First-principles data

isolated neutral Ar–La diatomic system, lowest-energy electronic solution found, vs. two non-interacting atoms by scalar-relativistic Hartree-Fock (remark: not checked against measurements) => interaction energy (1.2 Å apart) 92.04 eV, interaction energy (1.3 Å apart) 65.49 eV, interaction energy (1.4 Å apart) 47.09 eV, interaction energy (1.5 Å apart) 34.21 eV, interaction energy (1.6 Å apart) 24.96 eV, interaction energy (1.8 Å apart) 13.42 eV
isolated neutral Al–La diatomic system, lowest-energy electronic solution found, vs. two non-interacting atoms by scalar-relativistic ωB97M-V (remark: not checked against measurements) => interaction energy (0.25 Å apart) 7724.9 eV, interaction energy (0.3 Å apart) 5138.0 eV, interaction energy (0.35 Å apart) 3512.7 eV, interaction energy (0.4 Å apart) 2453.8 eV, interaction energy (0.45 Å apart) 1769.7 eV, interaction energy (0.5 Å apart) 1318.1 eV